Computed values

According to rev-vdW-DF2, SiCl adsorbed on Ru(0001) has a d_min(Si–Ru), adsorbate Si to surface Ru of 2.37 Å and a r(Si–Cl) within the adsorbate of 2.06 Å.